MoSTe in #164, under biaxial strain of +1.5% in the (0001) plane | PET-OMAD-S+D3(BJ) (machine-learned potential) | volume: 19.8 Å³ per atom
GeScSbSe4 in #119 | PET-OMat-S (machine-learned potential) | lowest optical phonon at the zone centre (negative if imaginary): -123.3 cm⁻¹
Sr2ZrRuO6 in #87, +2% [001] uniaxial strain, lateral dimensions fixed | MACE-MPA-0 (machine-learned potential) | energy relative to the unstrained cell: 4.740 meV/atom | uniaxial stress, positive in tension: 5.486 GPa
Pt4GeV in P-6m2, -1.2% biaxial strain in the (0001) plane | r2SCAN (remark: doubtful: the average over energy may be far from the value at the Fermi level itself, and can even change the other way) | density of states within about 0.2 eV of the Fermi level: 0.786 states/eV per atom
Na5AgF6 in #10 | PBE0 | calculated band gap: 5.21 eV
Ti3GeO8 in Cmmm | PBE | volume: 10.5 Å³ per atom
Ga7P4As3 in #146, under biaxial strain of +0.5% in the (0001) plane | PBEsol | lattice constant a: 10.40 Å | lattice constant c: 9.556 Å | density: 4.658 g/cm³ | mean distance to the nearest neighbour: 2.380 Å | shortest distance from P to its first shell of neighbours: 2.362 Å | longest distance from P to its first shell of neighbours: 2.383 Å
AuNi in #123 | MS2 | magnetic moment: 0.40 μB per atom